Calculated properties

According to hybrid DFT (HSE06), CuIn (P6$_{3}$/mmc) has a ΔE$_{f}$ of 0.0 eV per atom.